| formula | method | smallest bond length between N of the adsorbate and Hf of the surface [angstrom] | smallest bond length between O of the adsorbate and Hf of the surface [angstrom] | intra-adsorbate N–O bond length [angstrom] |
|---|---|---|---|---|
| NO adsorbed on the Hf/N termination of HfN(100) | rev-vdW-DF2 | 1.96 | 2.06 | 1.36 |